Simulation summary

Compound, Theory, Remark, Result
amorphous GePSeS (atomic ratio Ge:P:Se:S = 36:7:51:6), r2SCAN+rVV10, a learned potential made the glass, harmonic cV at 100 K 0.227 J/g·K; harmonic cV at 150 K 0.279 J/g·K; harmonic cV at 200 K 0.306 J/g·K; harmonic cV at 250 K 0.321 J/g·K; harmonic cV at room temperature 0.330 J/g·K; harmonic cV at 400 K 0.340 J/g·K
ZrHfP glass (atomic ratio Zr:Hf:P = 53:34:13), r²SCAN, a learned potential made the glass; some cells are partly ordered, harmonic cV at 100 K 0.155 J/g·K; harmonic cV at 150 K 0.185 J/g·K; harmonic cV at 200 K 0.199 J/g·K; harmonic cV at 250 K 0.206 J/g·K; harmonic cV at room temperature 0.210 J/g·K; harmonic cV at 400 K 0.215 J/g·K
amorphous Al67Si17La16 oxide, r2SCAN+rVV10, a learned potential made the glass, harmonic cV at 500 K 0.765 J/g·K; harmonic cV at 600 K 0.804 J/g·K
amorphous Al29Hf4.6Si4.6O61.8, r2SCAN+rVV10, a learned potential made the glass, harmonic cV at 500 K 0.765 J/g·K; harmonic cV at 600 K 0.806 J/g·K
amorphous In16.9Ga13.6Zn11.9O57.6, r2SCAN+rVV10, a learned potential made the glass, harmonic cV at 100 K 0.191 J/g·K; harmonic cV at 150 K 0.277 J/g·K; harmonic cV at 200 K 0.343 J/g·K; harmonic cV at 250 K 0.390 J/g·K; harmonic cV at room temperature 0.425 J/g·K; harmonic cV at 400 K 0.468 J/g·K
amorphous Ta19.1Y7.1La6.1O67.6, r2SCAN+rVV10, a learned potential made the glass, harmonic cV at 500 K 0.369 J/g·K; harmonic cV at 600 K 0.381 J/g·K
amorphous Sn17.9Ge10.3In6.2O65.6, r2SCAN+rVV10, a learned potential made the glass, harmonic cV at 100 K 0.167 J/g·K; harmonic cV at 150 K 0.248 J/g·K; harmonic cV at 200 K 0.313 J/g·K; harmonic cV at 250 K 0.362 J/g·K; harmonic cV at room temperature 0.399 J/g·K; harmonic cV at 400 K 0.448 J/g·K
amorphous Zr54La38Ba8 oxide, r2SCAN+rVV10, a learned potential made the glass, harmonic cV at 500 K 0.444 J/g·K; harmonic cV at 600 K 0.455 J/g·K
amorphous Sn22.8Zn12.5Al2.7O62, r2SCAN+rVV10, a learned potential made the glass, harmonic cV at 500 K 0.486 J/g·K; harmonic cV at 600 K 0.502 J/g·K
amorphous Hf28.3Ti5O66.7, r2SCAN+rVV10, a learned potential made the glass, harmonic cV at 500 K 0.349 J/g·K; harmonic cV at 600 K 0.361 J/g·K
CoFeB glass (atomic ratio Co:Fe:B = 50:39:11), r²SCAN, a learned potential made the glass, harmonic cV at 100 K 0.232 J/g·K; harmonic cV at 150 K 0.323 J/g·K; harmonic cV at 200 K 0.374 J/g·K; harmonic cV at 250 K 0.404 J/g·K; harmonic cV at room temperature 0.423 J/g·K; harmonic cV at 400 K 0.444 J/g·K
WSi glass (atomic ratio W:Si = 64:36), r²SCAN, a learned potential made the glass, harmonic cV at 500 K 0.188 J/g·K; harmonic cV at 600 K 0.190 J/g·K
amorphous Al17.2B15.5Mg9.2O58.2, r2SCAN+rVV10, a learned potential made the glass, harmonic cV at 500 K 1.10 J/g·K; harmonic cV at 600 K 1.17 J/g·K
amorphous Al80Mg14Sr6 oxide, r2SCAN+rVV10, a learned potential made the glass, harmonic cV at 100 K 0.235 J/g·K; harmonic cV at 150 K 0.400 J/g·K; harmonic cV at 200 K 0.544 J/g·K; harmonic cV at 250 K 0.662 J/g·K; harmonic cV at room temperature 0.755 J/g·K; harmonic cV at 400 K 0.881 J/g·K
amorphous GeSbSe (atomic ratio Ge:Sb:Se = 32:32:36), r2SCAN+rVV10, a learned potential made the glass, harmonic cV at 100 K 0.202 J/g·K; harmonic cV at 150 K 0.236 J/g·K; harmonic cV at 200 K 0.251 J/g·K; harmonic cV at 250 K 0.259 J/g·K; harmonic cV at room temperature 0.264 J/g·K; harmonic cV at 400 K 0.269 J/g·K
amorphous Si18.1La8.7Zr8O65.2, r2SCAN+rVV10, a learned potential made the glass, harmonic cV at 500 K 0.602 J/g·K; harmonic cV at 600 K 0.631 J/g·K
amorphous GeTeSe (atomic ratio Ge:Te:Se = 8:42:50), r2SCAN+rVV10, a learned potential made the glass, harmonic cV at 500 K 0.249 J/g·K; harmonic cV at 600 K 0.250 J/g·K
"an amorphous solid of 34.0% Si, 66.0% Te by atoms", r2SCAN+rVV10, a learned potential made the glass, harmonic cV at 500 K 0.258 J/g·K; harmonic cV at 600 K 0.260 J/g·K
amorphous As5Te50S45, r2SCAN+rVV10, a learned potential made the glass, harmonic cV at 500 K 0.297 J/g·K; harmonic cV at 600 K 0.299 J/g·K
amorphous Al28.6Si9.5O61.9, r2SCAN+rVV10, a learned potential made the glass, harmonic cV at 500 K 1.00 J/g·K; harmonic cV at 600 K 1.06 J/g·K
amorphous Si23Te77, r2SCAN+rVV10, a learned potential made the glass, harmonic cV at 100 K 0.171 J/g·K; harmonic cV at 150 K 0.196 J/g·K; harmonic cV at 200 K 0.210 J/g·K; harmonic cV at 250 K 0.219 J/g·K; harmonic cV at room temperature 0.224 J/g·K; harmonic cV at 400 K 0.230 J/g·K
amorphous Hf26Al5.5Ti2.7O65.8, r2SCAN+rVV10, a learned potential made the glass, harmonic cV at 100 K 0.124 J/g·K; harmonic cV at 150 K 0.187 J/g·K; harmonic cV at 200 K 0.239 J/g·K; harmonic cV at 250 K 0.279 J/g·K; harmonic cV at room temperature 0.308 J/g·K; harmonic cV at 400 K 0.346 J/g·K
amorphous Hf22.2Zr8.3Mg4.2O65.3, r2SCAN+rVV10, a learned potential made the glass, harmonic cV at 500 K 0.379 J/g·K; harmonic cV at 600 K 0.392 J/g·K
amorphous Ti62Pb38 oxide, r2SCAN+rVV10, a learned potential made the glass, harmonic cV at 100 K 0.175 J/g·K; harmonic cV at 150 K 0.249 J/g·K; harmonic cV at 200 K 0.305 J/g·K; harmonic cV at 250 K 0.347 J/g·K; harmonic cV at room temperature 0.377 J/g·K; harmonic cV at 400 K 0.416 J/g·K
amorphous Si32.2Mg1.7O66.1, r2SCAN+rVV10, a learned potential made the glass, harmonic cV at 500 K 0.973 J/g·K; harmonic cV at 600 K 1.04 J/g·K
amorphous B16.5Al11.7P8.4O63.4, r2SCAN+rVV10, a learned potential made the glass, harmonic cV at 100 K 0.287 J/g·K; harmonic cV at 150 K 0.442 J/g·K; harmonic cV at 200 K 0.578 J/g·K; harmonic cV at 250 K 0.696 J/g·K; harmonic cV at room temperature 0.796 J/g·K; harmonic cV at 400 K 0.953 J/g·K
amorphous Bi53Pb33Ta14 oxide, r2SCAN+rVV10, a learned potential made the glass, harmonic cV at 500 K 0.252 J/g·K; harmonic cV at 600 K 0.257 J/g·K
amorphous Ta19.4La7.7Al5.2O67.7, r2SCAN+rVV10, a learned potential made the glass, harmonic cV at 500 K 0.379 J/g·K; harmonic cV at 600 K 0.393 J/g·K
amorphous GaGeSbS (atomic ratio Ga:Ge:Sb:S = 13:25:32:30), r2SCAN+rVV10, a learned potential made the glass, harmonic cV at 100 K 0.211 J/g·K; harmonic cV at 150 K 0.259 J/g·K; harmonic cV at 200 K 0.284 J/g·K; harmonic cV at 250 K 0.299 J/g·K; harmonic cV at room temperature 0.307 J/g·K; harmonic cV at 400 K 0.316 J/g·K
amorphous Ge39As22Te39, r2SCAN+rVV10, a learned potential made the glass, harmonic cV at 500 K 0.260 J/g·K; harmonic cV at 600 K 0.261 J/g·K
ZrTaFe glass (atomic ratio Zr:Ta:Fe = 73:20:7), r²SCAN, a learned potential made the glass; some cells are partly ordered, harmonic cV at 100 K 0.176 J/g·K; harmonic cV at 150 K 0.205 J/g·K; harmonic cV at 200 K 0.217 J/g·K; harmonic cV at 250 K 0.223 J/g·K; harmonic cV at room temperature 0.226 J/g·K; harmonic cV at 400 K 0.229 J/g·K
amorphous Ta18.2Ti12.1O69.7, r2SCAN+rVV10, a learned potential made the glass, harmonic cV at 100 K 0.147 J/g·K; harmonic cV at 150 K 0.224 J/g·K; harmonic cV at 200 K 0.285 J/g·K; harmonic cV at 250 K 0.331 J/g·K; harmonic cV at room temperature 0.366 J/g·K; harmonic cV at 400 K 0.411 J/g·K